First-principles data

rev-vdW-DF2 predicts that cyclo[C(CCH2)CCHCHCH] adsorbed on Ru/Si-terminated CsCl-type RuSi(110) (remark: this method missed its lab check) has a formation energy (against CH4(g) and H2(g)) of 7.74 eV.